{"formula": "Au3BiInSn", "sg": "R3", "xc": "HISS+SOC", "theoretical band gap [eV]": 0.00}